First-principles data

When an O vacancy with added NH near the a-HfO₂/a-InGaZn₄O₇ interface (0.6 Å into the amorphous InGaZn4O7 from interface 1) is calculated with DFT-r2SCAN (remark: one site in one model; the glass itself may hold the carrier; the passivant doesn't stay bonded at the defect; includes a wider rearrangement of the stack; an unsure charge correction; its depth differs with its charge; the same calculation in HSE06 missed its lab check), the transition level above valence band of amorphous InGaZn4O7 (+6/0) is 0.86 eV.
We ran DFT-HSE06 on an O vacancy with added NH near the a-Al₂O₃/a-InGaZn₄O₇ interface (0.2 Å into the amorphous Al2O3 from interface 1) (remark: one site in one model; a metastable level; the passivant doesn't stay bonded at the defect; this method missed its lab check) and found that its transition level above valence band of amorphous InGaZn4O7 (-1/-2) is 2.08 eV.